Computed values

crystal & case & theory & remark & result \\
\hline
amorphous InGaZnO₄ cooled from the melt at 3 K/ps & Zn atom (bonded to 4 O; 3.16 Å from the defect) at an O vacancy holding one H (charge +1; as H on metal; the missing O was bonded to 2 Ga and 1 Zn; nearest metals Ga at 1.8 Å, Ga at 2.0 Å, Zn at 2.7 Å, Zn at 2.9 Å and Zn at 3.2 Å) & LAK on r2SCAN geometries & such values missed their lab check; a learned potential made the glass & quadrupole coupling C_Q of ⁶⁷Zn -18.9 MHz \\
CCCHCHCHCHCO* on Cu(111) & - & rev-vdW-DF2 & this method missed its lab check & formation energy (against CH4(g), H2O(g) and H2(g)) 10.72 eV \\
Ru(0001) surface with a 1/4 ML p(2×2) oxygen adlayer in hcp hollow sites & C atom (bonded to H and 2 C; one of 5 alike) of intact adsorbed aniline, surface coverage 0.99 nm⁻² & r2SCAN+rVV10 & - & bond length C-H 1.08 Å; bond length C-C 1.39 Å; height above the adsorbate-free surface's top heavy atom 2.9 Å \\
gaseous Zr(NEt2)⁺ & rearranged, cation of: (diethylamido)zirconium & ωB97M-V//ωB97X-D3(BJ) & - & ground-state spin multiplicity 3 \\
wurtzite gallium mononitride & Mg–F defect pair (Mg(Ga)–Fᵢ), charge -2, atom: F with 1 Mg at 1.88 Å, 2 Ga at 1.99 Å and 6 N at 2.34 to 2.45 Å, part of the defect & PBEsol ΔSCF on r2SCAN geometries & such values missed their lab check, which had only other elements & core-level F 1s binding-energy shift (relative to F on N's site at charge +2) -3.81 eV \\
otherwise H-covered 4H-SiC(112̄0) & reaction SiH3* → SiH2* + H* (decomposition of an adsorbed fragment; the group's H moves to a surface C atom that is bonded to its site) at two bonded surface atoms (Si-SiH3 and bare C), cell cross-section 1.07 nm² parallel to the surface & r2SCAN+rVV10 & - & zero-point correction to the activation barrier -0.09 eV; zero-point correction to the reaction energy 0.05 eV \\
elemental silicon-I & substitutional Mo (MoSi), charge 0, spin 1, about Td symmetry, nucleus: Si with 3 Si at 2.35 Å and 1 Mo at 2.45 Å, 2.45 Å from the atom with the most spin, mean of 4 alike & HSE06 & the isotropic part lacks core polarization & principal ²⁹Si hyperfine value (smallest in size) 35.0 MHz; principal ²⁹Si hyperfine value (middle in size) 35.0 MHz; principal ²⁹Si hyperfine value (largest in size) 41.3 MHz \\
loss of one Br atom from adsorbed AlBrCl to the surface, forming AlCl* and Br*, on Al-terminated Al₃Ta(110) & - & harmonic transition-state theory on RPBE//rev-vdW-DF2 & - & log10 of the forward rate constant in s⁻¹ (200 °C) 7.2; log10 of the forward rate constant in s⁻¹ (300 °C) 8.2; log10 of the forward rate constant in s⁻¹ (400 °C) 8.8; log10 of the backward rate constant in s⁻¹ (300 °C, per site at unit coverages) 11.5 \\
isolated slab with 5 metal-atom layers built from bulk P42/nmc ZrO₂ in the (101) orientation & indexed using lattice constants 3.6 × 3.6 × 5.2 Å, O-to-N exchange, 1 × (3 O out, 2 N in) per face per lateral cell of 45 Å² & r2SCAN+rVV10 & not checked against measurements; it may have no barrier to the lower form; only metastable & mean cation Bader charge in cation layer 1 (counted from the face with the higher vacuum level) 2.57 e; mean cation Bader charge in cation layer 2 (counted from the face with the higher vacuum level) 2.65 e; mean cation Bader charge in cation layer 3 (counted from the face with the higher vacuum level) 2.68 e; mean cation Bader charge in cation layer 4 (counted from the face with the higher vacuum level) 2.63 e; mean cation Bader charge in cation layer 5 (counted from the face with the higher vacuum level) 2.59 e \\
gas-phase ion-pair formation e⁻ + Mo(NtBu)2Me → Mo(NtBu)2⁺ + CH3⁻ + e⁻ & - & ωB97M-V//ωB97X-D3(BJ) & not checked against measurements & thermochemical threshold energy at 0 K 9.15 eV \\
amorphous SiO₂ film surface with an areal OH density of 4.1/nm² & MoCl5 adsorbed on a full inhibitor layer of butyl(dimethylamino)dimethylsilane (bound by SiMe2(nBu)(NMe2) + H* → SiC6H15* + C2H7N; 2.1 per nm²), less one molecule per cell,, cell footprint 1.45 nm² & optB88-vdW//r2SCAN+rVV10 & not checked against measurements; one patch of a glass that a learned potential made; the slab has a lower form & molecular adsorption energy (negative if bound) -0.91 eV \\
m-hafnium(IV) oxide & C–F defect pair (CO–FO), charge +2, at a 3-fold site of O, C1 symmetry, atom: the defect's F, with 3 Hf and 4 O as neighbours & r2SCAN & - & single-atom (Einstein) wavenumber (stiffest axis, with all other atoms held) 447 cm-1; single-atom (Einstein) wavenumber (middle axis, with all other atoms held) 367 cm-1; single-atom (Einstein) wavenumber (softest axis, with all other atoms held) 234 cm-1 \\
Ir(Me-amd) adsorbed on Ir(111) & Me-amd: N,N'-dimethylacetamidinate & rev-vdW-DF2 & - & net Bader charge on the adsorbate 0.28 e; work function change on adsorption (one adsorbate per 1.03 nm²) -1.71 eV; highest harmonic wavenumber of the adsorbate 3053 cm-1 \\
reaction CH₃C(CH₂)(CH₃)NH₂* + O* → CH₃C(CH)(CH₃)NH₂* + OH* on the Mo(110) surface & - & rev-vdW-DF2 & this method missed its lab check & activation barrier from the separately adsorbed reactants 1.36 eV \\
a-InGaO (In:Ga = 3:1) & H atom (of a hydroxyl; nearest O at 0.979 and 1.91 Å; its O has In at 2.17 Å (which has 6 O), Ga at 2.17 Å (6 O), In at 2.34 Å (5 O)) at an O vacancy holding two H (charge +2; as one H on metal and a hydroxyl; the missing O was bonded to 3 In; nearest metals In at 1.8 Å, In at 2.2 Å, In at 2.3 Å, In at 3.7 Å and In at 3.7 Å) & LAK on r2SCAN geometries & such values missed their lab check, which had only other elements; a learned potential made the glass & quadrupole coupling C_Q of ²H 0.256 MHz; field-gradient asymmetry η 0.04 \\
interstitial N at the coincidence interface of Si-terminated NiSi2(111) with Ti-terminated TiN(111) & one impurity atom per 0.88 nm², near-coincidence match of 7:12 surface cells, in-plane rotation 10.9°, misfit accommodated by straining TiN -2.8% and -2.8% & r2SCAN & this method missed its lab check; an idealized interface, with no sites tried inside the TiN; the conductor would break within itself first & Rice-Wang change in the work of separation per solute atom (negative if embrittling) (solute on the TiN fracture surface) -1.76 eV; change in the work of separation per area (solute on the TiN fracture surface) -0.32 J/m² \\
cadmoselite (cadmium(II) selenide) & Cu at an interstitial site (Cuᵢ), Δμi = 0 for all elements, relative to the elemental phases & HSE06 & a lower state may be missing; not checked against measurements & formation energy with Fermi level in mid gap 0.40 eV; most stable charge with Fermi level in mid gap 1 e; formation energy with Fermi level at valence band top (charge +1) -0.39 eV \\
one Cl atom replacing one O atom in a-Ga₂O₃ & 3-fold O site, pre-defect bonds to Ga of 1.79/1.86/1.98 Å & HSE06 (relaxed in HSE06) & a learned potential made the glass; not checked against measurements; one site in one model & reaction energy of filling the O vacancy (negative if favourable) (from ½Cl2, charge 0 when empty and +1 when filled, Fermi level at the conduction band minimum) 0.18 eV; reaction energy of filling the O vacancy (negative if favourable) (from ½Cl2, charge +2 when empty and +1 when filled, Fermi level at the conduction band minimum) -2.63 eV \\
Ca-substituted perovskite SrTiO₃ (4 Ca on Sr sites per 8 formula units) & one quasi-random cell, (110) film at 0% biaxial strain, space group Pm & PBEsol & not checked against measurements; for one orientation of the dopants & mean in-plane stress (positive if tensile) 0.7 GPa \\
Al–Ce co-doped polar o-phase HfO₂ (Pca2_1) with Al on 12.5% and Ce on 6.25% of cation sites, compensated by vacancies on 3.12% of O sites & σ = 0, Hf₂₆Al₄Ce₂O₆₂ SQS (one configuration), monodomain, direction 1 = longest axis, direction 3 = +P defined from the fluorite structure & HSE06 & not checked against measurements; the polar phase is strongly distorted & piezoelectric constant d33,f of a clamped film (along c) -8.52 pm/V \\
an intermediate of the gas-phase oxidative addition Ru(cod)(CO)2 + H2 → RuH2(cod)(CO)2 & singlet, with both the old and the new bonds; cod: 1,5-cyclooctadiene & ωB97M-V//ωB97X-D3(BJ) & not checked against measurements & enthalpy at 298 K relative to the separated reactants -63.6 kJ/mol \\
a-SiCN:H with 21 at.% H (modeled as Si₄₆N₃₂C₂₆H₂₈) & reaction Si-C + H2O → Si-OH + H-C of one molecule with one Si-C bond, at one 1.92 Å bond picked as typical, with the attacked Si bonded to 1 H, 1 N and 2 C, and the leaving C to 4 Si at angles of 97°, 111° and 119° to the bond, in the product & r2SCAN+rVV10 & the glass is a bond-switching model & distance from the attacked Si to the leaving C 3.13 Å; distance from the attacked Si to the molecule's O 1.60 Å; distance from the molecule's O to the transferred H 2.66 Å; distance from the leaving C to the transferred H 1.09 Å \\
beta-Si₃N₄ (0001) (clean surface) & Hf atom (bonded to 9 N of the surface) of the adsorbed product of the step HfCl3* → HfCl2* + Cl* (earlier: HfCl4 dissociates at its bond to Cl), surface coverage 0.67 nm⁻² & r2SCAN ΔSCF on r2SCAN+rVV10 geometries & not checked against measurements; the surface is metastable, as it has a lower form; the product may have lower forms; less sure, as electrons probably drifted into a level that the hole pulls down; less sure for a transition metal in a compound & core-level Hf 4f7/2 binding-energy shift (relative to Hf bonded to 4 Cl in gaseous HfCl4) -2.09 eV; final-state (screening) part of the Hf 4f7/2 shift (relative to Hf bonded to 4 Cl in gaseous HfCl4) -1.86 eV \\
amorphous Ga-Zn oxide (Ga:Zn = 1:1) & Ga atom (neighbours O at 1.81, 1.81, 1.85 and 1.86 Å; nearest metal Zn at 2.86 Å; 4.75 Å from the defect) at an O vacancy (charge +1; the missing O was bonded to 1 Ga and 2 Zn; nearest metals Ga at 1.8 Å, Zn at 2.1 Å, Zn at 2.2 Å, Ga at 2.9 Å and Ga at 3.3 Å) & LAK on r2SCAN geometries & not checked against measurements; a learned potential made the glass; the isotropic part lacks core polarization; this form is never the stable one in HSE06 & isotropic ⁶⁹Ga hyperfine coupling 100 MHz; principal ⁶⁹Ga hyperfine value (smallest in size) 94.0 MHz; principal ⁶⁹Ga hyperfine value (middle in size) 94.0 MHz; principal ⁶⁹Ga hyperfine value (largest in size) 112 MHz \\
sapphire (aluminum(III) oxide) & C–O defect pair (C(Al)–Oᵢ), energetically preferred configuration in each charge state & HSE06 & not checked against measurements & lowest principal value of the elastic dipole (positive if it expands the crystal) (charge +1, Fermi level at the valence band top) 11.3 eV; middle principal value of the elastic dipole (positive if it expands the crystal) (charge +1, Fermi level at the valence band top) 15.6 eV; highest principal value of the elastic dipole (positive if it expands the crystal) (charge +1, Fermi level at the valence band top) 19.5 eV \\
dissociative ionization of gaseous SH by electron impact to form S⁺ + H + 2 e⁻ & - & PBE0-D3(BJ)//ωB97X-D3(BJ) & not checked against measurements & thermochemical threshold energy at 0 K 14.00 eV \\